With PET-MAD-S 1.6 (machine-learned potential), we obtain for La2NP [R-3m, No. 166] ((0001)-plane biaxial strain: -4.5%) a cell volume per atom of 21 A^3/atom.